First-principles data

| Crystal | Case | Theory | Remark | avg. bond length (stretching bonds) [Å] | Cartesian interatomic force constant along the bond [eV/Å²] |
|---|---|---|---|---|---|
| (101) surface of α-cristobalite SiO₂ with 4.9 Q³ silanols/nm² | band of the symmetric C-H stretch of CH3 bonded to C (4 modes per cell) at the reacting site after the step O-SiMe3* + [AlMe2(OiPr)]2 → O-Al2Me3(OiPr)2* + SiMe4 (earlier: SiMe3(NMe2) binds at O-H and loses NMe2 as HNMe2), simulation cell of 1.6 nm² | r2SCAN+rVV10 | the product may have lower forms | 1.094 | 29.8 |